First-principles data

vdW-DF-cx gives hexagonal CuSrSb [P6<sub>3</sub>/mmc] a volume of 25.3 Å3/atom.
PBEsol gives rhombohedral InYCO [R-3m] a compression modulus of 136 GPa.
PET-OMat-S (machine-learned potential) gives LuRh2Ni [P4/mmm] (remark: without LO-TO splitting) a highest optical phonon frequency at Γ of 194 cm-1.
PBEsol gives Hf5Al2C3 [R-3m] a density of states within about 0.2 eV of the Fermi energy of 0.241 states/eV per atom.
HSE06+D3 gives monoclinic C<sub>5</sub>H<sub>14</sub>ClN<sub>3</sub> [P2<sub>1</sub>/c] (at a pressure of 8 GPa) a maximum first-shell Cl–neighbour separation r<sub>max</sub> of 2.191 Å and a change in cell volume of -24.05 %.
MACE-MPA-0 (machine-learned potential) predicts that monoclinic Al<sub>2</sub>Ga<sub>4</sub>AsSb<sub>5</sub> [C2] (+1% biaxial strain parallel to (001)) has an E<sub>strained</sub> − E<sub>unstrained</sub> of 1.529 meV atom⁻¹ and a mean biaxial stress (tension positive) of 0.847 GPa.
PBEsol predicts that tetragonal BiIn<sub>2</sub>CuSe<sub>2</sub> [I-4m2] has a formation enthalpy of -0.18 eV atom⁻¹.
PBEsol predicts that monoclinic Au<sub>4</sub>PtCr<sub>3</sub> [P2/m] (under uniaxial strain of +2.4% in the [100] direction, other dimensions fixed) has a magnetic moment of 0.00 μ_B/atom.
r²SCAN predicts that monoclinic Cu<sub>3</sub>CaSi<sub>2</sub> [C2/m] has a d<sub>min</sub>(Cu–any atom) of 2.323 Å.
r²SCAN gives cubic HgIr<sub>7</sub> [Fm-3m] a polycrystalline P-wave velocity of 5.016 km s⁻¹, a polycrystalline shear wave velocity of 2.742 km s⁻¹ and a Debye temperature from elastic constants of 369.6 K.
MACE-MPA-0 (machine-learned potential) gives Ti2Nb4Mo8AlAg [C2/m] a volume of 16.6 Å3/atom.
rVV10 gives trigonal Sb<sub>4</sub>TeSe<sub>3</sub>Cl<sub>4</sub> [P3m1] a volume of 29.5 Å3/atom.
rVV10 gives monoclinic ordered Hf<sub>0.25</sub>Zr<sub>0.75</sub>Se<sub>3</sub> [Cm] (under uniaxial strain of +3% in the [010] direction, other dimensions fixed) a hole effective mass m<sub>h</sub>* harmonically averaged over directions of 0.522 m_0, an E<sub>strained</sub> − E<sub>unstrained</sub> of 7.855 meV atom⁻¹ and a uniaxial stress σ (positive in tension) of 3.294 GPa.
HSEsol gives monoclinic C<sub>8</sub>H<sub>7</sub>SbTe<sub>2</sub> [P2<sub>1</sub>] a calculated smallest valence-to-conduction band gap at the same k-point of 1.114 eV.
PET-MAD-S 1.6+D3(BJ) (machine-learned potential) predicts that trigonal CaAt<sub>2</sub> (calcium astatide) [P-3m1] (+2% biaxial strain parallel to (0001)) has a volume of 43.0 Å3/atom.
HSE06 predicts that trigonal ZnAsP [P3m1] has a formation enthalpy of 0.16 eV atom⁻¹.